V_O + N near the interface of a-HfO2 on a-InGa3Zn2O8, distance from interface 2 into the amorphous HfO2: 0.1 Å by HISS (remark: one site in one model; a metastable level in HSE06; includes a wider rearrangement of the stack; its depth differs with its charge; the same calculation in HSE06 missed its lab check) -> transition level above valence band of amorphous InGa3Zn2O8 (+4/+3) 2.61 eV
LaRhZn (space group Pnma, orthorhombic), relaxed using the r2SCAN functional, b the shortest axis and c the longest by PBEsol -> product ρλ of resistivity and mean free path (constant mean free path, along a) 29.4 ×10⁻¹⁶ Ω m², product ρλ of resistivity and mean free path (constant mean free path, along b) 16.4 ×10⁻¹⁶ Ω m², product ρλ of resistivity and mean free path (constant mean free path, along c) 33.4 ×10⁻¹⁶ Ω m², product ρλ of resistivity and mean free path (constant mean free path, from the conductivity's mean over directions) 24.0 ×10⁻¹⁶ Ω m²